van der Waals heterostructure of monolayer WS2 on polar monolayer Al2Se3 (α-In2Se3 structure), 2×2 on √3×√3 cells, rotated by 30°, the polar layer strained to fit, as the polar layer's dipole switches from away from WS2 to toward it by optB86b-vdW (remark: not checked against measurements; sensitive to the choice of valence shells) → change in energy 0.29 meV/Å²